{"formula": "native oxide of molybdenum, modeled as amorphous MoO3 with 4.1 OH per nm²", "case": "reaction MoCl5 → MoCl4* + Cl* at a full inhibitor layer of acetic acid (bound by AcOH + OH* → C2H3O2* + H2O; 4.1 per nm²), less one molecule per cell,, 1.46 nm² cell, gas at 10 Pa", "xc": "transition-state theory on r2SCAN+rVV10", "remark": "not checked against measurements; a product has no bond to the surface, and might desorb; a structure isn't fully relaxed; from a constrained structure, not a true saddle; may be too low, as electrons probably enter the slab's coarsely sampled conduction band; one patch of a glass that a learned potential made; the product can fall back, so it assumes a further step that takes 1 s; the reference layer relaxed to a lower form; with estimated vibrations", "log10 of the site-normalized net reaction rate in s⁻¹ at 250 °C, with competing channels neglected": -3.5, "log10 of the site-normalized net reaction rate in s⁻¹ at 400 °C, with competing channels neglected": -5.8, "log10 of the site-normalized net reaction rate in s⁻¹ at 550 °C, with competing channels neglected": -7.2}
{"formula": "clean TiN(100) surface", "case": "reaction Ru(chd)(CO)3 → C9H7O3Ru* + H* (by C-H scission, on the surface's metal atoms; Ru(chd)(CO)3 = tricarbonyl(1,3-cyclohexadiene)ruthenium) at a full inhibitor layer of aniline (bound by aniline → C6H6N* + ½ H2; 4.5 per nm²), less one molecule per cell,, 1.78 nm² cell, gas at 10 Pa", "xc": "transition-state theory on rev-vdW-DF2//r2SCAN+rVV10", "remark": "not checked against measurements; from a constrained structure, not a true saddle; with estimated vibrations", "log10 of the surface reaction rate constant relative to the adsorbed state, k in s⁻¹, T = 250 °C": -10.6}
{"formula": "clean Ru(0001) surface", "case": "reaction TiI4 → TiI3* + I* at a full inhibitor layer of aniline (bound by aniline → C6H6N* + ½ H2; 1.9 per nm²), 1.57 nm² cell, gas at 10 Pa", "xc": "transition-state theory on rev-vdW-DF2//r2SCAN+rVV10", "remark": "not checked against measurements; from a constrained structure, not a true saddle; other bonds change too; the inhibitors move aside, over an unknown barrier; with estimated vibrations", "log10 of the site-normalized net reaction rate in s⁻¹ at 250 °C, with competing channels neglected": 4.0, "log10 of the site-normalized net reaction rate in s⁻¹ at 400 °C, with competing channels neglected": 3.9, "log10 of the site-normalized net reaction rate in s⁻¹ at 550 °C, with competing channels neglected": 3.9}
{"formula": "clean W(110) surface", "case": "tetrakis(dimethylamido)hafnium adsorbed on a full inhibitor layer of phenylphosphonic acid (bound by PhPO3H2 → PC6H6O3* + ½ H2; 2.0 per nm²), less one molecule per cell,, 1.48 nm² cell, gas at 10 Pa", "xc": "transition-state theory on r2SCAN+rVV10", "remark": "not checked against measurements; with estimated vibrations", "log10 θ_mol,eq (fractional, non-reactive) at 250 °C": 0.0}
{"formula": "bare Mo(110)", "case": "reaction Si(OH)(OtBu)3 → Si(OtBu)3* + OH* (Si(OH)(OtBu)3 = tris(tert-butoxy)(hydroxy)silane) at a full inhibitor layer of aniline (bound by aniline → C6H6N* + ½ H2; 2.6 per nm²), less one molecule per cell,, 1.54 nm² cell, gas at 10 Pa", "xc": "transition-state theory on rev-vdW-DF2//r2SCAN+rVV10", "remark": "not checked against measurements; from a constrained structure, not a true saddle; the product can fall back, so it assumes a further step that takes 1 s; with estimated vibrations", "log10 of the site-normalized net reaction rate in s⁻¹ at 150 °C, with competing channels neglected": -8.8, "log10 of the site-normalized net reaction rate in s⁻¹ at 250 °C, with competing channels neglected": -8.7, "log10 of the site-normalized net reaction rate in s⁻¹ at 350 °C, with competing channels neglected": -9.9}
{"formula": "clean Cu(111) surface", "case": "reaction HfCl4 → HfCl3* + Cl* at a full inhibitor layer of FC6H4NH2 (bound by FC6H4NH2 → C6H5NF* + ½ H2; 5.4 per nm²), less one molecule per cell,, 1.48 nm² cell", "xc": "rev-vdW-DF2//r2SCAN+rVV10", "remark": "not checked against measurements; the inhibitors move aside, over an unknown barrier; the top may be a constrained point on the way into the layer", "transition-state energy relative to the separated reactants [eV]": 0.73, "barrier height measured from the adsorbed state [eV]": 1.08, "ΔETS, inhibited minus uninhibited surface, each at its best site [eV]": 1.37}
{"formula": "amorphous HfO2 film surface with an areal OH density of 6.7/nm²", "case": "reaction C4H11O3Si* + H2O → Si(nBu)(OH)3 + OH* at a full inhibitor layer of butyltrihydroxysilane (bound by Si(nBu)(OH)3 + OH* → SiC4H11O3* + H2O; 4.2 per nm²), 1.19 nm² cell", "xc": "optB88-vdW//r2SCAN+rVV10", "remark": "r2SCAN+rVV10 missed its lab check on layers' densities and losses; a higher saddle may lie on the way; a lower path may exist; one patch of a glass that a learned potential made; the reference surface relaxed to a lower form", "barrier height measured from the adsorbed state [eV]": 1.04, "transition-state energy relative to the separated reactants [eV]": 0.15}
{"formula": "amorphous SiO2 film surface with an areal OH density of 4.1/nm²", "case": "bis(N,N'-diisopropylacetamidinato)manganese adsorbed on a full inhibitor layer of (dimethylamino)trimethylsilane (bound by SiMe3(NMe2) + H* → SiC3H9* + C2H7N; 2.8 per nm²), 1.45 nm² cell", "xc": "transition-state theory on HSE06-D3(BJ)//r2SCAN+rVV10", "remark": "not checked against measurements; one patch of a glass that a learned potential made; the slab has a lower form; with estimated vibrations", "molecular desorption activation energy from the local Arrhenius slope at 250 °C [eV]": 0.81, "log10 k_des (k_des in s⁻¹) for desorption of the intact molecule at 150 °C": 10.2, "log10 k_des (k_des in s⁻¹) for desorption of the intact molecule at 250 °C": 12.1}
{"formula": "amorphous Al2O3 with 7.2 OH per nm²", "case": "reaction [C2H3O2]* + MoF6 → F* + [C2H3O2]MoF5* at a full inhibitor layer of acetic acid (bound by AcOH + OH* → C2H3O2* + H2O; 5.4 per nm²), 1.11 nm² cell, gas at 10 Pa", "xc": "transition-state theory on HSE06-D3(BJ)//r2SCAN+rVV10", "remark": "not checked against measurements; from a constrained structure, not a true saddle; one patch of a glass that a learned potential made; other bonds change too; the constraint may raise the top; the product can fall back, so it assumes a further step that takes 1 s; the reference layer relaxed to a lower form; the slab has a lower form; with estimated vibrations", "log10 of the site-normalized net reaction rate in s⁻¹ at 250 °C, with competing channels neglected": -27.0, "log10 of the site-normalized net reaction rate in s⁻¹ at 400 °C, with competing channels neglected": -24.1, "log10 of the site-normalized net reaction rate in s⁻¹ at 550 °C, with competing channels neglected": -22.2}
{"formula": "amorphous Si3N4, surface groups: 4.3 NH2/nm² + 4.3 NH/nm²", "case": "reaction C8H18O3P* + H2O → OctPO3H2 + OH* at a full inhibitor layer of octylphosphonic acid (bound by OctPO3H2 + NH2* → PC8H18O3* + NH3; 4.3 per nm²), 1.16 nm² cell", "xc": "rev-vdW-DF2//r2SCAN+rVV10", "remark": "r2SCAN+rVV10 missed its lab check on layers' densities and losses; its edge-sharing tetrahedra may be unusually reactive; one patch of a glass that a learned potential made; the slab has a lower form", "barrier height measured from the adsorbed state [eV]": 1.05, "transition-state energy relative to the separated reactants [eV]": 0.98, "reaction energy from the separated reactants to the adsorbed products [eV]": 0.10, "net reaction energy with reactants and products at infinite separation [eV]": 1.85, "ΔE_des (gaseous product) [eV]": 1.75}
{"formula": "OH-covered wurtzite CoO(0001) (5.7 bridging OH/nm²) as a model for the native oxide on Co", "case": "(1,3-cyclohexadiene)(p-cymene)ruthenium adsorbed, 1.40 nm² cell, gas at 10 Pa", "xc": "transition-state theory on r2SCAN+rVV10", "remark": "not checked against measurements", "log10 θ_mol,eq (fractional, non-reactive) at 250 °C": -3.4}